1. cubic AlNi [#221], Li_{Al} center: r2SCAN Bader charge on Li 0.83 e, magnetic moment on the Li atom 0.0 μB, relaxation volume -1.5 Å^3, shortest Li-Ni interatomic distance 2.51 Å, shortest Li-Al interatomic distance 2.83 Å
2. zincite (ZnO), Ga_{Zn}–Li_{Zn} complex, charge 0, atom: Li with 4 O at 1.95 to 2.06 Å, part of the defect: r2SCAN ground-state q_Bader(Li) 0.86 e
3. tetragonal Al₂Cu [#140], Li_{Cu} center: r2SCAN Bader charge on Li 0.80 e, magnetic moment on the Li atom 0.0 μB, relaxation volume 1.7 Å^3, shortest Li-Cu interatomic distance 2.36 Å, shortest Li-Al interatomic distance 2.59 Å
4. cubic SiC [#216], Li interstitial at the (111) coherent twin boundary, rotational twin, defect charge q = +1: r2SCAN QTAIM charge of Li at the energetically most favorable site in the fault 0.82 e, d_NN(Li), lowest-energy fault site 1.89 Å, lithium Bader net charge away from the fault (bulk-like site) 0.81 e, distance between Li and its closest neighboring atom, far from the fault 1.89 Å
5. extra lithium atom in H-free silicon oxycarbide glass containing 9% C, total charge +1, sample mean over the set of cells: r2SCAN (remark: the glass is a bond-switching model) q_Bader(Li) at the migration saddle 0.95 e, total magnetic moment at the transition state of migration 0 μB, NN distance of Li (migration transition state, TS) 1.95 Å, network deformation energy of the glass in the activated state of the diffusion hop 0.40 eV
6. Li atom dissolved interstitially in amorphous In₂O₃, charge state +1, averaged over the lowest-energy site in each cell: r2SCAN (remark: a learned potential made the glass) Bader charge on the Li atom 0.88 e, N↑ − N↓ 0 μB
7. isolated Li atom on suspended defect-free graphene, strained 4% biaxially in tension, at its landing site: r²SCAN+rVV10 Bader charge on the Li atom 0.92 e, nearest-neighbor Li–C distance 2.27 Å
8. one Li interstitial in phosphorus-doped silica glass with one P per eight Si, total charge +1, sample mean over the set of cells: r2SCAN (remark: the glass is a bond-switching model) q_Bader(Li) at the migration saddle 0.92 e, total magnetic moment at the transition state of migration 0 μB, NN distance of Li (migration transition state, TS) 1.90 Å, network deformation energy of the glass in the activated state of the diffusion hop 0.63 eV
9. one lithium atom on an unsupported, defect-free monolayer of GaS, at its landing site: r²SCAN+rVV10 Bader charge on the Li atom 0.92 e, nearest-neighbor Li–S distance 2.44 Å
10. isolated lithium atom on a free-standing hexagonal BN monolayer with a single nitrogen vacancy, initial adsorption site, atom arriving from below: r²SCAN+rVV10 Bader charge on the Li atom 0.89 e, Hirshfeld spin population of Li, N↑ − N↓ 0.00 μB, N↑ − N↓ 0 μB, nearest-neighbor Li–N distance 2.15 Å, nearest-neighbor Li–B distance 2.19 Å
11. Li_i in a-C:H with 36 at.% H, total charge +1, sample mean over the set of cells: r2SCAN (remark: the glass is a bond-switching model) q_Bader(Li) at the starting point of migration 0.90 e, M_tot at the migration IS 0 μB, nearest-neighbour distance of Li in the initial state of migration 2.12 Å, elastic strain energy of the glass network at the start of migration 0.06 eV
12. Ru [P63/mmc], Li migration by the vacancy mechanism, on Ru's site, paired with a vacancy of Ru: r2SCAN Bader charge on Li in the most stable configuration 0.83 e, μ(Li) in the lowest-energy state 0.0 μB, ground-state relaxation volume -5.0 Å^3, d_min(Li-Ru) in the lowest-energy configuration 2.62 Å